We ran HSE06 on AlN (wurtzite), La content 25% of all cation sites, adjacent basal planes filled in turn by La (fully relaxed Al₃₆La₁₂N₄₈ supercell) (remark: this method missed its lab check) and found that its calculated E_gap (counting any defect levels) is 2.15 eV. We ran r²SCAN on B-doped wurtzite Ga₀.₇₅Sc₀.₂₅N with B on 4.17% of cation sites (σ = 0, single SQS configuration, Ga₃₄Sc₁₂B₂N₄₈) (remark: the same calculation in HSE06 missed its lab check) and found that its calculated E_gap (counting any defect levels) is 2.88 eV. When the 180° domain wall on (100) in tetragonal PbTiO3 (at -2% biaxial strain across the polar axis) is calculated with HSE06 on r2SCAN+rVV10 geometries (remark: not checked against measurements), the calculated E_gap (of a single domain, on the supercell's k-mesh) is 2.98 eV, the calculated E_gap (with the walls, on the supercell's k-mesh) is 2.92 eV, the VBM shift relative to a single domain is -0.01 eV and the conduction band edge relative to a single domain's is -0.06 eV. When polar o-HfO₂ with 18.8% of the cations replaced by Al and 4.69% of the O sites left vacant as compensation (σ = 0, single SQS configuration, Hf₂₆Al₆O₆₁) is calculated with LDA (remark: not checked against measurements; the polar phase is strongly distorted), the calculated E_gap (counting any defect levels) is 3.88 eV. When wz-Al₀.₇₅Sc₀.₂₅N with Si and compensating vacancies on 6.25% and 2.08% of the cation lattice sites, respectively ((0001) growth plane, 0% biaxial strain, disorder represented by a single quasi-random Al₃₂Sc₁₂Si₃N₄₈ supercell) is calculated with HSE06 on r2SCAN+rVV10 geometries (remark: this method missed its lab check), the calculated E_gap (counting any defect levels) is 4.00 eV. We ran HSE06 on r2SCAN+rVV10 geometries on Ruddlesden-Popper Hf₂O₇Sr₃ (Cmc2₁) and found that its calculated E_gap is 5.87 eV. We ran HSE06 on r2SCAN+rVV10 geometries on the 4H polytype of NaNbO₃ (stress-free, space group Cc) (remark: not checked against measurements; functionals give different forms of the 4H hexagonal cell; the 4H hexagonal cell's phonons weren't tested) and found that its calculated E_gap is 4.33 eV. When antipolar orthorhombic (Pbca) ZrO2 with Ba on 3.12% of the cation sites and compensating vacancies on 1.56% of the O sites (clamped to the polar phase's (111) plane at -3% biaxial strain, in its own lowest orientation, one quasi-random Zr31BaO63 cell) is calculated with HSE06 on r2SCAN+rVV10 geometries (remark: not checked against measurements), the calculated E_gap (counting any defect levels) is 5.31 eV. When calcium-substituted zincblende Al₀.₇₅Sc₀.₂₅N with a cation-site dopant fraction of 6.25% balanced by vacancies at 2.08% of the nitrogen positions (σ = 0, single SQS configuration, Al₃₃Sc₁₂Ca₃N₄₇) is calculated with r2SCAN+rVV10 (remark: the same calculation in HSE06 missed its lab check), the calculated E_gap (counting any defect levels) is 1.46 eV. We ran r2SCAN+rVV10 on antipolar o-Hf₀.₅Zr₀.₅O₂ (Pbca) with 6.25% Sc cation substitution compensated by 1.56% vacancies on the O sublattice (σ = 0, single SQS configuration, Hf₁₅Zr₁₅Sc₂O₆₃) (remark: not checked against measurements) and found that its calculated E_gap (counting any defect levels) is 3.96 eV. When rutile TiO2 ((001) film at +3% biaxial strain, space group I-4) is calculated with HSE06 on r2SCAN+rVV10 geometries (remark: not checked against measurements), the calculated E_gap is 3.54 eV. When the tetragonal P42/nmc phase of ZrO₂ with Al (6.25% of cation sites) and Ce (3.12% of cation sites), charge-balanced by vacancies on 1.56% of the O sublattice (σ = 0, single SQS configuration, Zr₂₉Al₂CeO₆₃) is calculated with HSE06 (remark: not checked against measurements; the tetragonal cell is distorted, and is tetragonal only on average), the calculated E_gap (counting any defect levels) is 4.12 eV. When a one-monolayer-thick SnS nanosheet adopting the SnS structure type (armchair strain: +2%, zigzag axis: fixed, ions relaxed, initial structure: polar) is calculated with PBEsol (remark: not checked against measurements), the calculated E_gap is 1.24 eV. We ran optB86b-vdW on a 5-layer stack of BN in Ab Ca Bc Ca Ac stacking (stacking listed bottom to top, anions in uppercase) (remark: not checked against measurements) and found that its calculated E_gap is 4.20 eV. When wurtzite Al0.67Sc0.33N with Be on 2.08% of the cation sites and O on 2.08% of the anion sites (stress-free, one quasi-random Al31Sc16BeN47O cell) is calculated with HSE06 on r2SCAN+rVV10 geometries (remark: this method missed its lab check), the calculated E_gap (counting any defect levels) is 4.57 eV. We ran HSE06 on r2SCAN+rVV10 geometries on an (100)-oriented 180° domain boundary in polar orthorhombic Hf₀.₅Zr₀.₅O₂, space group Pca2_1 (with the tetragonal pattern reversed and the polar layers in register, cations ordered in planes that alternate along a) (remark: not checked against measurements) and found that its calculated E_gap (of a single domain, on the supercell's k-mesh) is 5.73 eV, its calculated E_gap (with the walls, on the supercell's k-mesh) is 5.75 eV, its VBM shift relative to a single domain is -0.03 eV and its conduction band edge relative to a single domain's is -0.02 eV.